Computed values

KBaScMoO6 in P4/nmm
functional: r²SCAN
bulk elastic modulus: 142 GPa